Calculated properties

AlSb (F-43m) with C on 3.12% of the Sb sites (5.4×10²⁰ cm⁻³), periodic array of neutral dopants, at the undoped r2SCAN+rVV10 lattice, no spin-orbit coupling
functional: r²SCAN
remark: the same calculation in HSE06 missed its lab check
optical m* for p-type carriers: 0.427 m₀
unscreened plasma frequency: 1.31 eV